formula	system	functional	remark	lg(k/s⁻¹) for the reaction starting from the adsorbed state, 250 °C
amorphous SiO2 with 4.1×10¹⁴ OH/cm²	reaction [C6H4N3]* + Mo(CO)6 → [C6H4N3]Mo(CO)5* + CO at a full inhibitor layer of benzotriazole (bound by benzotriazole + OH* → C6H4N3* + H2O; 2.1 per nm²), 1.45 nm² supercell, gas pressure 10 Pa	transition-state theory on optB88-vdW//r²SCAN+rVV10	not checked against measurements; an unconfirmed saddle; one patch of a glass that a learned potential made; the slab has a lower form; with estimated vibrations	-2.5